Calculated properties

Compound, Space group, Case, Theory, Remark, Result
Mg2VRh5B2, "P4/mbm, #127", -, AM05, -, density of states within about 0.4 eV of the Fermi level 0.414 states/eV per atom; spin polarisation near the Fermi level 15.18 %; largest spin moment on one atom 0.431 μB
Ta2WMoN4, "P3m1, #156", "neutral Ta vacancy (site 2 of 2), calculated in a cell of 32 atoms", DFT-LDA, -, density of states within about 0.4 eV of the Fermi level 0.237 states/eV per atom
Y3Pd2Zn, P4/mmm, -, r2SCAN meta-GGA, -, density of states within about 0.4 eV of the Fermi level 0.641 states/eV per atom
TiPdZn2, F-43m, "neutral Pd-on-Zn antisite (next to 4 Pd and 4 Zn), 32-atom cell", DFT (PBEsol), -, density of states within about 0.4 eV of the Fermi level 0.555 states/eV per atom
V4C2PS, "P-6m2, #187", -, BEEF-vdW, -, density of states within about 0.4 eV of the Fermi level 0.644 states/eV per atom
MgZr3N, "Pmmm, #47", "neutral interstitial B atom, calculated in a cell of 30 atoms", DFT (PBEsol), -, density of states within about 0.4 eV of the Fermi level 0.568 states/eV per atom
V5Cr, Cmmm, "Mn substituting for V (site 2 of 3), 20% Mn", HSE12s, -, density of states within about 0.4 eV of the Fermi level 0.638 states/eV per atom
Ti3B4, "Immm, #71", "Br replacing B (3-fold site), dopant: Br, 25%", r²SCAN+rVV10, -, density of states within about 0.4 eV of the Fermi level 0.347 states/eV per atom
Cd4SSe3, "C2/m, #12", "neutral S vacancy, calculated in a cell of 32 atoms", DFT (PBEsol), doubtful: it relaxed to a cell whose proportions differ from the given one's by over 8%, density of states within about 0.4 eV of the Fermi level 0.109 states/eV per atom
Sc5Ga2Te, "Fmmm, #69", "neutral Te vacancy, calculated in a cell of 32 atoms", DFT-LDA, -, density of states within about 0.4 eV of the Fermi level 1.194 states/eV per atom
VMoC, "P3m1, #156", -, r²SCAN+SOC, -, density of states within about 0.4 eV of the Fermi level 0.477 states/eV per atom
Co5Ni3, "Cmmm, #65", "Mn replacing Co (site 1 of 3), sublattice concentration 1/20", r2SCAN meta-GGA, -, density of states within about 0.4 eV of the Fermi level 0.883 states/eV per atom; spin polarisation near the Fermi level -69.25 %; net spin moment of the cell 47.12 μB; largest spin moment on one atom 3.446 μB